{"formula": "KMnBiTe", "sg": "Cmmm, orthorhombic", "xc": "DFT (PBE)", "largest atomic moment [μB]": 3.64, "magnetisation [T]": 0.00, "size of the spin polarisation at Fermi level [%]": 0.0, "lead of parallel spins over the best other order [meV per magnetic atom]": -199}
{"formula": "LiCrSe2", "sg": "R-3m, rhombohedral", "xc": "DFT (PBE)", "volume [Å³/atom]": 18.6}
{"formula": "AuCdSn", "sg": "P-3m1", "xc": "DFT (r2SCAN)", "net moment [μB/atom]": 0.00}
{"formula": "TiVF6", "sg": "R-3, rhombohedral", "xc": "r2SCANh", "computed least direct gap [eV]": 1.23, "density [g/cm³]": 3.17}
{"formula": "Cs3LaF6", "sg": "P21/c, monoclinic", "xc": "hybrid DFT (HSE06)", "computed band gap [eV]": 7.91}
{"formula": "Ca5Mn2Sn2Te3", "sg": "I4/mmm", "xc": "DFT (r2SCAN)", "volume [Å³/atom]": 29.0}
{"formula": "Sc3PS3", "sg": "Pm-3m, cubic", "xc": "hybrid DFT (HSE06)", "computed band gap [eV]": 0.48}
{"formula": "NaLaEuF6", "sg": "P3, trigonal", "xc": "hybrid DFT (HSE06)", "band gap by HSE06 [eV]": 3.22}